First-principles data

Formula & Case & Method & Remark & Mixing energy relative to isostructural SnPtSe4 and SnPtS4 sheets [meV atom⁻¹] \\
\hline
SnPtSe3S & 2D sheet & DFT-LDA & doubtful: it includes the strain energy of another functional's geometry & -1.423 \\
SnPtSeS3 & sheet & GGA-PBEsol & - & -1.737 \\
SnPtSe2S2 & 2D sheet & MACE-MPA-0 (machine-learned potential) & - & -15.09 \\